Computed values

Formula	Space group	Method	Result
trigonal Nb1 Ni2 Ti1 Zn2	P-3m1	DFT (PBEsol)	density of states within about 0.2 eV of the Fermi level 0.458 states/eV per atom
monoclinic C3 N6 Y2	C2/m	HSE06 hybrid DFT	theoretical smallest direct gap 3.797 eV